| Crystal | Symmetry | Method | Result |
|---|---|---|---|
| triclinic Cd2CuC10N4O8H14Cl4 | P-1, #2 | HSE06 | G_Hill 6.89 GPa; VRH Young's modulus 17.82 GPa; maximum spin magnetic moment on a single atom 0.766 μB; VRH Poisson's ratio 0.293; polycrystalline P-wave velocity 3.267 km/s; polycrystalline transverse sound velocity 1.766 km/s |
| monoclinic Fe2PtMn2Ni2 | C2/m, #12 | MACE-MPA-0 (machine-learned potential) | G_Hill 75.82 GPa; VRH Young's modulus 194.3 GPa; VRH Poisson's ratio 0.281; polycrystalline P-wave velocity 4.956 km/s; polycrystalline transverse sound velocity 2.734 km/s; Debye temperature (elastic) 391.0 K |